Simulation summary

Task: estimate the r2SCAN+SOC result for the neutral Cu_{i} defect in orthorhombic ordered Cd0.75Zn0.25Te (Pmc21, No. 26) (32-atom cell, chemical potentials of the pure elements) (remark: doubtful: it includes the strain energy of another functional's geometry).
Answer: defect formation enthalpy ΔHf 2.0 eV